Relaxed structures from a DFT study of Cl at the coincidence interface of Ru(0001) with O-terminated α-quartz SiO2(0001)

They can include metastable forms and reference structures, such as a clean host or a free molecule. Learned potentials proposed many of the starting structures, and made any amorphous part.

A periodic cell (ClO48Ru91Si20), relaxed in r2SCAN with the first 25 atoms held:
160
Lattice="9.4652 2.342 0 -6.7608 7.0261 0 0.3336 -0.0335 25.4261" pbc="T T T"
Si 2.09 1.326 21.896
Si 6.592 3.058 21.914
Si 3.557 6.033 21.892
Si -1.089 5.077 21.99
O 6.552 4.449 22.728
O 3.452 4.636 22.679
O 1.813 2.608 22.83
O -4.709 7.048 22.891
O 6.249 1.89 23.028
O -1.665 6.231 23.013
O 3.222 7.204 22.991
O -0.812 3.856 23.058
Ru -3.401 7.061 24.588
Ru -0.599 7.055 24.646
Ru 7.449 2.318 24.739
Ru -0.624 2.4 24.715
Ru 2.076 2.408 24.726
Ru 4.856 2.367 24.683
Ru -1.95 4.682 24.677
Ru 0.694 4.678 24.705
Ru 3.458 4.68 24.659
Ru 6.185 4.686 24.655
Ru 2.101 7.044 24.679
Ru -5.979 7.071 24.673
Ru 4.692 7.06 24.674
Ru 1.764 0.846 1.286
Ru -2.318 3.191 1.299
Ru 0.403 3.19 1.321
Ru 3.118 3.194 1.302
Ru 5.809 3.217 1.312
Ru 8.524 3.189 1.294
Ru 1.753 5.532 1.276
Ru 4.463 5.537 1.276
Ru -3.66 5.551 1.262
Ru -0.959 5.555 1.283
Ru -2.298 7.873 1.274
Ru 0.401 7.877 1.324
Ru 3.088 7.886 1.306
Ru 0.406 0.102 3.433
Ru -0.952 2.435 3.439
Ru 1.767 2.435 3.424
Ru 4.458 2.435 3.428
Ru 7.171 2.445 3.441
Ru -2.313 4.782 3.411
Ru 0.411 4.784 3.417
Ru 3.11 4.78 3.429
Ru 5.802 4.788 3.436
Ru -3.645 7.12 3.416
Ru -0.951 7.123 3.43
Ru 1.755 7.113 3.427
Ru 4.465 7.12 3.419
Ru 1.768 0.896 5.565
Ru -2.3 3.242 5.559
Ru 0.411 3.239 5.56
Ru 3.116 3.24 5.56
Ru 5.817 3.24 5.576
Ru 8.525 3.236 5.561
Ru -3.648 5.583 5.564
Ru -0.946 5.582 5.556
Ru 1.761 5.579 5.565
Ru 4.466 5.586 5.562
Ru -2.296 7.92 5.56
Ru 0.406 7.921 5.559
Ru 3.114 7.921 5.567
Ru 0.424 0.139 7.699
Ru -0.939 2.482 7.68
Ru 1.77 2.477 7.689
Ru 4.48 2.484 7.703
Ru 7.166 2.48 7.69
Ru -2.285 4.824 7.703
Ru 0.401 4.821 7.687
Ru 3.124 4.824 7.692
Ru 5.814 4.814 7.708
Ru -3.631 7.161 7.703
Ru -0.945 7.163 7.703
Ru 1.755 7.168 7.694
Ru 4.47 7.155 7.698
Ru 1.801 0.924 9.819
Ru -2.294 3.273 9.814
Ru 0.419 3.252 9.801
Ru 3.129 3.276 9.831
Ru 8.53 3.279 9.797
Ru -3.65 5.615 9.828
Ru 1.766 5.614 9.803
Ru 4.459 5.614 9.849
Ru 0.397 7.948 9.827
Ru 3.117 7.941 9.802
Ru 5.824 3.257 9.869
Ru -0.944 5.638 9.856
Ru -2.271 7.962 9.858
Ru 0.401 0.137 11.786
Ru -0.908 2.5 11.837
Ru 0.465 4.782 11.803
Ru 1.707 7.173 11.836
Ru 1.804 2.478 11.855
Ru 4.346 2.484 11.924
Ru 7.334 2.47 11.895
Ru -2.325 4.797 11.853
Ru 3.013 4.856 11.89
Ru 5.822 5.032 11.911
Ru -3.568 7.152 11.873
Ru 4.426 7.249 11.886
Ru -0.929 7.098 12.125
O 8.86 2.228 13.504
Cl 5.879 3.402 13.472
O -3.043 3.804 13.576
O 1.578 4.621 13.587
O 0.492 6.984 13.647
O 3.21 2.315 13.692
O -2.302 7.103 13.718
O -0.898 2.463 13.776
O -5.007 5.43 13.864
Si -0.618 1.109 14.596
Si 0.902 5.712 14.61
Si 4.017 1.318 14.711
Si -4.018 4.482 14.711
O 0.747 1.382 15.368
O -0.349 5.051 15.391
O 5.239 2.056 15.493
O 7.745 2.957 15.647
O 4.581 5.725 15.56
O 1.995 6.26 15.658
O -2.987 5.13 15.777
O 3.158 0.82 15.962
Si 6.48 2.415 16.456
Si -1.551 4.832 16.455
Si 3.258 5.7 16.492
Si 1.697 0.988 16.586
O 2.934 4.179 16.934
O -1.563 3.321 17.06
O -5.493 6.591 17.164
O 0.078 8.067 17.206
O 6.205 3.605 17.522
O -1.355 5.869 17.676
O 1.63 2.099 17.755
O 3.411 6.552 17.861
Si 2.29 3.484 18.246
Si 7.213 4.704 18.181
Si -0.724 7.204 18.309
Si 3.815 8 18.455
O -1.067 1.653 19.024
O 1.204 4.444 18.976
O -1.913 8.075 18.954
O 6.269 5.549 19.164
O 3.428 3.217 19.338
O -4.255 5.581 19.28
O 0.37 6.875 19.432
O 2.678 8.637 19.401
Si 4.357 2.126 20.047
Si -0.382 0.673 20.112
Si -3.501 4.438 20.141
Si 1.175 5.646 20.066
O 2.643 6.069 20.561
O 0.982 1.3 20.711
O 5.59 2.946 20.671
O -2.088 4.939 20.748
O 3.553 1.355 21.21
O 8.079 2.762 21.347
O 0.391 5.291 21.425
O 5.051 6.354 21.381

A periodic cell (ClO48Ru91Si20), relaxed in r2SCAN with the first 25 atoms held:
160
Lattice="9.4652 2.342 0 -6.7608 7.0261 0 0.3336 -0.0335 25.4261" pbc="T T T"
Si 2.09 1.326 21.896
Si 6.592 3.058 21.914
Si 3.557 6.033 21.892
Si -1.089 5.077 21.99
O 6.552 4.449 22.728
O 3.452 4.636 22.679
O 1.813 2.608 22.83
O -4.709 7.048 22.891
O 6.249 1.89 23.028
O -1.665 6.231 23.013
O 3.222 7.204 22.991
O -0.812 3.856 23.058
Ru -3.401 7.061 24.588
Ru -0.599 7.055 24.646
Ru 7.449 2.318 24.739
Ru -0.624 2.4 24.715
Ru 2.076 2.408 24.726
Ru 4.856 2.367 24.683
Ru -1.95 4.682 24.677
Ru 0.694 4.678 24.705
Ru 3.458 4.68 24.659
Ru 6.185 4.686 24.655
Ru 2.101 7.044 24.679
Ru -5.979 7.071 24.673
Ru 4.692 7.06 24.674
Ru 1.766 0.826 1.287
Ru -2.316 3.172 1.302
Ru 0.403 3.169 1.323
Ru 3.117 3.174 1.304
Ru 5.808 3.196 1.317
Ru 8.524 3.171 1.294
Ru -3.66 5.531 1.262
Ru -0.959 5.535 1.285
Ru 1.753 5.514 1.277
Ru 4.463 5.519 1.278
Ru -2.299 7.852 1.274
Ru 0.401 7.857 1.326
Ru 3.088 7.863 1.308
Ru -0.951 2.388 3.442
Ru 1.767 2.387 3.427
Ru 4.457 2.387 3.424
Ru 7.173 2.398 3.441
Ru -2.311 4.737 3.413
Ru 0.411 4.737 3.422
Ru 3.11 4.733 3.438
Ru 5.802 4.74 3.433
Ru -6.354 7.081 3.433
Ru -3.647 7.071 3.424
Ru -0.95 7.075 3.43
Ru 1.756 7.065 3.429
Ru 4.465 7.073 3.427
Ru 1.768 0.814 5.571
Ru -2.296 3.165 5.564
Ru 0.411 3.163 5.568
Ru 3.113 3.163 5.566
Ru 5.816 3.163 5.578
Ru 8.528 3.16 5.561
Ru -3.652 5.507 5.567
Ru -0.947 5.502 5.567
Ru 1.758 5.502 5.574
Ru 4.465 5.509 5.561
Ru -2.298 7.841 5.563
Ru 0.408 7.843 5.562
Ru 3.117 7.844 5.58
Ru -0.939 2.372 7.7
Ru 1.762 2.36 7.696
Ru 4.472 2.359 7.687
Ru 7.173 2.371 7.69
Ru -2.292 4.721 7.699
Ru 0.394 4.71 7.707
Ru 3.121 4.724 7.701
Ru 5.815 4.714 7.694
Ru -3.636 7.043 7.723
Ru -6.329 7.054 7.714
Ru -0.945 7.05 7.705
Ru 1.764 7.065 7.695
Ru 4.479 7.052 7.721
Ru -2.286 3.141 9.81
Ru 0.402 3.108 9.819
Ru 5.842 3.11 9.812
Ru 8.533 3.14 9.811
Ru 3.105 3.152 9.793
Ru 1.752 5.477 9.8
Ru -2.288 7.798 9.842
Ru 0.39 7.819 9.824
Ru 3.134 7.794 9.834
Ru 1.813 0.775 9.872
Ru -3.649 5.489 9.902
Ru -0.963 5.513 9.869
Ru 4.464 5.473 9.856
Ru 4.404 2.375 11.792
Ru 0.43 4.64 11.805
Ru 5.895 4.608 11.826
Ru -6.39 6.997 11.821
Ru 1.686 7.032 11.825
Ru -0.957 2.349 11.865
Ru 1.807 2.36 11.86
Ru 7.25 2.373 11.868
Ru -2.297 4.614 11.916
Ru 2.962 4.656 11.901
Ru 4.451 7.095 11.984
Ru -3.646 6.944 12.127
Ru -0.873 7.028 12.086
O 3.454 2.563 13.599
O 1.457 4.48 13.604
Cl 4.486 5.164 13.575
O 0.535 6.906 13.631
O 2.132 9.134 13.577
O -2.168 7.349 13.678
O -0.985 2.301 13.811
O -2.51 4.344 13.832
O -4.531 5.932 13.781
Si -0.44 1.019 14.616
Si 4.338 1.671 14.618
Si 1.044 5.7 14.622
Si -3.577 5.052 14.815
O 1.05 1.338 15.15
O 5.696 2.441 15.09
O 2.323 6.304 15.401
O -0.044 5.179 15.681
O 4.926 6.472 15.779
O 8.175 2.917 15.908
O -2.632 5.745 15.929
O 3.516 1.397 15.968
Si 6.688 2.55 16.382
Si 1.98 1.367 16.463
Si 3.511 6.119 16.482
Si -1.345 5.056 16.628
O -1.592 3.505 17.023
O 3.393 4.612 17.065
O -0.079 8.13 17.093
O -4.993 7.062 17.319
O 1.68 2.66 17.384
O 6.338 3.712 17.461
O 3.329 7.089 17.744
O -1.166 5.899 17.987
Si 2.446 3.857 18.152
Si 7.176 4.921 18.162
Si -5.563 6.074 18.445
Si -0.701 7.385 18.382
O 1.33 4.829 18.811
O 4.808 1.195 18.93
O 6.093 5.785 18.983
O -1.156 2.053 19.198
O 2.611 9.044 19.16
O 3.338 3.306 19.368
O -4.363 5.785 19.497
O 0.421 7.216 19.528
Si 1.172 5.881 20.036
Si -0.435 0.923 20.105
Si 4.305 2.229 20.054
Si -3.57 4.534 20.153
O 2.634 6.229 20.589
O 0.968 1.407 20.73
O 5.554 3.018 20.689
O -2.132 4.917 20.78
O 3.543 1.39 21.198
O 8.07 2.8 21.314
O 0.344 5.329 21.31
O 5.055 6.291 21.378

A periodic cell (ClO48Ru91Si20), relaxed in r2SCAN with the first 25 atoms held:
160
Lattice="9.4652 2.342 0 -6.7608 7.0261 0 0.3336 -0.0335 25.4261" pbc="T T T"
Si 2.09 1.326 21.896
Si 6.592 3.058 21.914
Si 3.557 6.033 21.892
Si -1.089 5.077 21.99
O 6.552 4.449 22.728
O 3.452 4.636 22.679
O 1.813 2.608 22.83
O -4.709 7.048 22.891
O 6.249 1.89 23.028
O -1.665 6.231 23.013
O 3.222 7.204 22.991
O -0.812 3.856 23.058
Ru -3.401 7.061 24.588
Ru -0.599 7.055 24.646
Ru 7.449 2.318 24.739
Ru -0.624 2.4 24.715
Ru 2.076 2.408 24.726
Ru 4.856 2.367 24.683
Ru -1.95 4.682 24.677
Ru 0.694 4.678 24.705
Ru 3.458 4.68 24.659
Ru 6.185 4.686 24.655
Ru 2.101 7.044 24.679
Ru -5.979 7.071 24.673
Ru 4.692 7.06 24.674
Ru 1.752 0.831 1.288
Ru -2.329 3.177 1.3
Ru 0.391 3.174 1.32
Ru 3.106 3.178 1.304
Ru 5.796 3.201 1.315
Ru 8.511 3.175 1.295
Ru -3.672 5.537 1.263
Ru -0.973 5.539 1.285
Ru 1.742 5.519 1.277
Ru 4.451 5.524 1.278
Ru -2.311 7.856 1.276
Ru 0.388 7.86 1.326
Ru 3.075 7.869 1.308
Ru -0.98 2.398 3.446
Ru 1.736 2.398 3.425
Ru 4.427 2.398 3.43
Ru 7.141 2.41 3.441
Ru -2.339 4.747 3.414
Ru 0.382 4.749 3.421
Ru 3.081 4.743 3.43
Ru 5.773 4.751 3.429
Ru -6.382 7.092 3.431
Ru -3.676 7.085 3.425
Ru -0.979 7.086 3.428
Ru 1.726 7.077 3.43
Ru 4.437 7.083 3.421
Ru 1.72 0.836 5.574
Ru -2.343 3.181 5.561
Ru 0.366 3.18 5.561
Ru 3.069 3.179 5.564
Ru 5.766 3.178 5.576
Ru 8.476 3.18 5.564
Ru -3.697 5.528 5.558
Ru -0.991 5.523 5.567
Ru 1.714 5.519 5.566
Ru 4.416 5.527 5.563
Ru -2.342 7.862 5.561
Ru 0.358 7.861 5.563
Ru 3.068 7.865 5.572
Ru 0.359 0.06 7.694
Ru -1.002 2.402 7.699
Ru 1.701 2.392 7.703
Ru 4.39 2.378 7.717
Ru 7.108 2.395 7.699
Ru -2.349 4.747 7.684
Ru 0.34 4.74 7.693
Ru 3.057 4.728 7.701
Ru 5.747 4.736 7.693
Ru -3.695 7.087 7.723
Ru -1.015 7.086 7.707
Ru 1.7 7.087 7.696
Ru 4.415 7.079 7.696
Ru 5.707 3.143 9.829
Ru -2.371 3.166 9.793
Ru 0.332 3.159 9.816
Ru 8.449 3.19 9.814
Ru -3.711 5.526 9.848
Ru -1.023 5.527 9.85
Ru 1.71 5.51 9.813
Ru 4.366 5.524 9.81
Ru 0.326 7.843 9.825
Ru 3.057 7.839 9.793
Ru 1.723 0.825 9.866
Ru 3.044 3.172 9.871
Ru -2.371 7.847 9.895
Ru 7.074 2.431 11.825
Ru 0.387 4.727 11.813
Ru 5.687 4.723 11.775
Ru -6.459 6.998 11.799
Ru 1.658 7.088 11.817
Ru 1.586 2.374 11.898
Ru -2.334 4.66 11.851
Ru 2.979 4.736 11.921
Ru 4.417 7.108 11.878
Ru -0.992 2.362 11.951
Ru 4.317 2.487 11.992
Ru -3.767 6.963 12.035
Ru -0.88 7.04 11.998
O -2.252 7.837 13.42
O 0.205 2.252 13.645
O 1.573 4.629 13.578
O 0.542 7.001 13.602
Cl 6.874 4.08 13.655
O -4.463 5.798 13.664
O 2.565 9.031 13.688
O -2.285 4.418 13.784
O 4.049 3.187 13.907
Si 0.124 0.923 14.64
Si 1.074 5.808 14.599
Si 4.624 1.92 14.715
Si -3.525 4.925 14.683
O 6.153 2.058 15.201
O 1.548 0.984 15.367
O 4.956 6.152 15.362
O 2.307 6.367 15.464
O -0.108 5.308 15.566
O 8.519 3.112 15.858
O -2.765 5.688 15.902
O 3.875 1.572 16.09
Si 3.66 6.287 16.337
Si 7.1 2.574 16.409
Si 2.349 1.557 16.622
Si -1.358 5.213 16.581
O 1.907 3.045 17.078
O -1.49 3.698 17.128
O 3.825 7.649 17.18
O 6.521 3.828 17.257
O 3.547 5.051 17.366
O 0.435 8.327 17.391
O -1.138 6.212 17.811
O 2.147 0.609 17.892
Si -2.17 2.62 18.125
Si 2.507 4.097 18.153
Si -5.311 6.28 18.413
Si -0.562 7.576 18.418
O 1.275 4.929 18.808
O 4.941 1.439 18.859
O 6.171 5.653 19.044
O -1.03 1.973 19.08
O 2.753 8.95 19.151
O 3.266 3.361 19.364
O -4.247 5.689 19.46
O 0.33 7.229 19.714
Si 4.28 2.313 20.038
Si -0.401 0.844 20.055
Si 1.149 5.903 20.1
Si -3.523 4.445 20.161
O 2.644 6.226 20.58
O 0.931 1.374 20.774
O 5.466 3.107 20.769
O -2.083 4.865 20.76
O 3.51 1.385 21.115
O 8.012 2.758 21.205
O 0.381 5.294 21.377
O 5.064 6.283 21.392

A periodic cell (ClO48Ru90Si20), relaxed in r2SCAN with the first 25 atoms held:
159
Lattice="9.4652 2.342 0 -6.7608 7.0261 0 0.3336 -0.0335 25.4261" pbc="T T T"
Si 2.09 1.326 21.896
Si 6.592 3.058 21.914
Si 3.557 6.033 21.892
Si -1.089 5.077 21.99
O 6.552 4.449 22.728
O 3.452 4.636 22.679
O 1.813 2.608 22.83
O -4.709 7.048 22.891
O 6.249 1.89 23.028
O -1.665 6.231 23.013
O 3.222 7.204 22.991
O -0.812 3.856 23.058
Ru -3.401 7.061 24.588
Ru -0.599 7.055 24.646
Ru 7.449 2.318 24.739
Ru -0.624 2.4 24.715
Ru 2.076 2.408 24.726
Ru 4.856 2.367 24.683
Ru -1.95 4.682 24.677
Ru 0.694 4.678 24.705
Ru 3.458 4.68 24.659
Ru 6.185 4.686 24.655
Ru 2.101 7.044 24.679
Ru -5.979 7.071 24.673
Ru 4.692 7.06 24.674
Ru 1.771 0.833 1.289
Ru -2.311 3.179 1.301
Ru 0.41 3.179 1.324
Ru 3.122 3.183 1.303
Ru 5.814 3.204 1.317
Ru 8.529 3.178 1.297
Ru -3.654 5.54 1.265
Ru -0.953 5.542 1.287
Ru 1.759 5.521 1.276
Ru 4.469 5.526 1.277
Ru -2.293 7.86 1.277
Ru 0.407 7.866 1.328
Ru 3.095 7.872 1.311
Ru -0.936 2.406 3.446
Ru 1.779 2.407 3.429
Ru 4.47 2.407 3.423
Ru 7.184 2.417 3.446
Ru -2.299 4.753 3.416
Ru 0.427 4.754 3.423
Ru 5.814 4.757 3.434
Ru -6.341 7.098 3.437
Ru -3.634 7.09 3.429
Ru -0.937 7.093 3.434
Ru 1.77 7.084 3.428
Ru 4.476 7.091 3.425
Ru 3.124 4.751 3.452
Ru 1.788 0.844 5.57
Ru -2.276 3.195 5.563
Ru 0.434 3.194 5.585
Ru 3.137 3.192 5.573
Ru 5.837 3.194 5.596
Ru 8.549 3.19 5.57
Ru -3.626 5.539 5.571
Ru -0.922 5.534 5.566
Ru 1.782 5.53 5.575
Ru 4.486 5.538 5.567
Ru -2.274 7.871 5.564
Ru 0.427 7.874 5.565
Ru 3.136 7.873 5.598
Ru -0.909 2.416 7.708
Ru 1.793 2.405 7.698
Ru 4.507 2.404 7.696
Ru 7.196 2.411 7.702
Ru 0.437 4.75 7.706
Ru 5.846 4.75 7.699
Ru -2.249 4.751 7.695
Ru 3.149 4.763 7.725
Ru -6.3 7.1 7.717
Ru -3.603 7.094 7.73
Ru -0.916 7.094 7.716
Ru 1.785 7.093 7.704
Ru 4.506 7.089 7.717
Ru -2.262 3.174 9.822
Ru 0.455 3.162 9.837
Ru 3.141 3.222 9.804
Ru 8.559 3.196 9.806
Ru 1.813 5.506 9.827
Ru 4.495 5.502 9.821
Ru 3.14 7.848 9.805
Ru 0.421 7.867 9.844
Ru 1.852 0.833 9.873
Ru 5.867 3.183 9.855
Ru -3.587 5.546 9.853
Ru -0.898 5.57 9.861
Ru -2.255 7.844 9.863
Ru 4.435 2.464 11.787
Ru 0.497 4.664 11.843
Ru -6.342 7.072 11.8
Ru -0.913 2.388 11.864
Ru 7.311 2.419 11.877
Ru 1.89 2.454 11.897
Ru -2.218 4.668 11.861
Ru 1.733 7.091 11.853
Ru 4.473 7.194 11.856
Ru 5.919 4.747 11.988
Ru -3.607 6.941 12.102
Ru -0.844 7.076 12.075
Cl 3.786 5.247 12.938
O 2.128 9.148 13.542
O 3.369 2.627 13.58
O -2.921 3.739 13.604
O -2.196 7.416 13.631
O 1.122 4.454 13.678
O -4.546 5.762 13.714
O 0.495 6.973 13.654
O -0.86 2.332 13.804
Si -0.444 1.006 14.613
Si 4.264 1.718 14.586
Si -3.745 4.673 14.66
Si 0.904 5.728 14.651
O 5.608 2.505 15.065
O 1.04 1.249 15.186
O 2.209 6.283 15.42
O -2.716 5.416 15.646
O 4.786 6.111 15.623
O -0.131 5.26 15.779
O 3.5 1.33 15.946
O 8.101 2.913 15.859
Si 6.619 2.538 16.345
Si 3.407 5.954 16.443
Si 1.98 1.236 16.485
Si -1.481 4.99 16.59
O 3.213 4.458 17.017
O -0.17 8.097 17.019
O -1.606 3.448 17.056
O -4.961 6.877 17.257
O 1.649 2.451 17.503
O 6.298 3.665 17.469
O 3.388 6.93 17.725
O -1.472 5.943 17.89
Si 2.355 3.733 18.186
Si 7.169 4.843 18.178
Si -0.798 7.347 18.307
Si 3.915 8.284 18.418
O 1.242 4.71 18.847
O 4.799 1.225 18.931
O 6.109 5.698 19.033
O 2.642 8.947 19.143
O -1.141 1.947 19.165
O 3.317 3.312 19.401
O 0.371 7.101 19.394
O -4.349 5.71 19.477
Si 1.154 5.835 20.017
Si -0.42 0.832 20.088
Si 4.3 2.238 20.068
Si -3.553 4.484 20.162
O 2.62 6.202 20.575
O 0.967 1.351 20.727
O 5.545 3.033 20.698
O -2.116 4.891 20.772
O 3.548 1.386 21.208
O 8.058 2.749 21.295
O 0.344 5.365 21.333
O 5.058 6.287 21.397

A periodic cell (O48Ru91Si20), relaxed in r2SCAN with the first 25 atoms held:
159
Lattice="9.4652 2.342 0 -6.7608 7.0261 0 0.3336 -0.0335 25.4261" pbc="T T T"
Si 2.09 1.326 21.896
Si 6.592 3.058 21.914
Si 3.557 6.033 21.892
Si -1.089 5.077 21.99
O 6.552 4.449 22.728
O 3.452 4.636 22.679
O 1.813 2.608 22.83
O -4.709 7.048 22.891
O 6.249 1.89 23.028
O -1.665 6.231 23.013
O 3.222 7.204 22.991
O -0.812 3.856 23.058
Ru -3.401 7.061 24.588
Ru -0.599 7.055 24.646
Ru 7.449 2.318 24.739
Ru -0.624 2.4 24.715
Ru 2.076 2.408 24.726
Ru 4.856 2.367 24.683
Ru -1.95 4.682 24.677
Ru 0.694 4.678 24.705
Ru 3.458 4.68 24.659
Ru 6.185 4.686 24.655
Ru 2.101 7.044 24.679
Ru -5.979 7.071 24.673
Ru 4.692 7.06 24.674
Ru 1.765 0.837 1.289
Ru -2.316 3.183 1.302
Ru 0.403 3.181 1.324
Ru 3.118 3.185 1.305
Ru 5.809 3.207 1.317
Ru 8.525 3.18 1.297
Ru -3.659 5.543 1.263
Ru -0.958 5.546 1.286
Ru 1.754 5.524 1.279
Ru 4.464 5.53 1.28
Ru -2.298 7.864 1.277
Ru 0.402 7.867 1.328
Ru 3.089 7.876 1.31
Ru -0.949 2.414 3.446
Ru 1.768 2.414 3.432
Ru 4.458 2.413 3.429
Ru 7.173 2.423 3.444
Ru -2.311 4.761 3.419
Ru 0.411 4.764 3.426
Ru 3.111 4.759 3.438
Ru 5.803 4.766 3.434
Ru -6.353 7.107 3.438
Ru -3.644 7.098 3.43
Ru -0.95 7.101 3.435
Ru 1.756 7.092 3.435
Ru 4.466 7.098 3.426
Ru 1.769 0.859 5.574
Ru -2.296 3.207 5.568
Ru 0.413 3.205 5.573
Ru 3.116 3.204 5.57
Ru 5.817 3.203 5.583
Ru 8.527 3.201 5.567
Ru -0.943 5.546 5.576
Ru 1.761 5.543 5.575
Ru -3.648 5.55 5.573
Ru 4.466 5.551 5.571
Ru -2.295 7.885 5.569
Ru 0.407 7.886 5.57
Ru 3.117 7.887 5.584
Ru 0.429 0.095 7.712
Ru -0.935 2.43 7.707
Ru 1.766 2.422 7.707
Ru 4.477 2.424 7.712
Ru 7.171 2.432 7.702
Ru -2.281 4.773 7.708
Ru 0.401 4.769 7.712
Ru 3.125 4.778 7.71
Ru 5.818 4.765 7.701
Ru -3.633 7.114 7.727
Ru -0.951 7.112 7.719
Ru 1.756 7.117 7.706
Ru 4.477 7.108 7.715
Ru -2.292 3.196 9.825
Ru 0.411 3.185 9.838
Ru 3.122 3.224 9.824
Ru 5.838 3.195 9.848
Ru 8.529 3.217 9.823
Ru 1.773 5.552 9.819
Ru 0.387 7.892 9.841
Ru 3.117 7.88 9.81
Ru 1.813 0.848 9.881
Ru 4.47 5.534 9.852
Ru -3.633 5.566 9.86
Ru -0.948 5.585 9.888
Ru -2.291 7.884 9.884
Ru 0.371 0.047 11.821
Ru 4.422 2.5 11.842
Ru 0.47 4.727 11.828
Ru 1.698 7.119 11.836
Ru 4.442 7.147 11.845
Ru -0.921 2.427 11.877
Ru 1.816 2.455 11.878
Ru 7.257 2.454 11.894
Ru -2.308 4.668 11.877
Ru 3.048 4.79 11.899
Ru 5.839 4.81 11.898
Ru -3.64 6.998 12.102
Ru -0.893 7.093 12.089
O 8.816 2.194 13.557
O -3.085 3.647 13.572
O 1.605 4.622 13.603
O 0.502 6.972 13.629
O 3.511 2.727 13.653
O -4.636 5.727 13.7
O -2.214 7.407 13.672
O -0.827 2.428 13.829
Si -0.427 1.08 14.615
Si 4.332 1.725 14.627
Si -3.865 4.614 14.628
Si 0.971 5.745 14.61
O 1.091 1.26 15.135
O 5.704 2.46 15.093
O -0.207 5.073 15.472
O 4.615 6.037 15.514
O -2.806 5.297 15.628
O 2.05 6.384 15.616
O 8.164 3.005 15.901
O 3.535 1.338 15.974
Si 6.694 2.566 16.375
Si 1.998 1.212 16.462
Si -1.471 4.929 16.456
Si 3.334 5.946 16.483
O -1.565 3.427 17.04
O 3.137 4.435 17.005
O -0.051 8.139 17.064
O -4.971 6.836 17.203
O 1.629 2.394 17.506
O 6.303 3.687 17.48
O -1.353 5.946 17.7
O 3.465 6.883 17.782
Si 2.34 3.673 18.19
Si 7.188 4.86 18.178
Si -0.739 7.32 18.269
Si 3.938 8.285 18.416
O 4.833 1.137 18.937
O 1.236 4.625 18.896
O 6.131 5.736 19.016
O 2.658 8.953 19.129
O -1.137 1.954 19.177
O 3.358 3.248 19.351
O 0.394 7.036 19.38
O -4.32 5.752 19.479
Si 4.327 2.182 20.05
Si 1.164 5.784 20.03
Si -0.416 0.83 20.087
Si -3.547 4.506 20.157
O 2.629 6.175 20.569
O 0.968 1.352 20.728
O 5.554 3.001 20.688
O -2.103 4.904 20.762
O 3.547 1.368 21.201
O 8.06 2.745 21.293
O 0.356 5.357 21.359
O 5.057 6.3 21.384
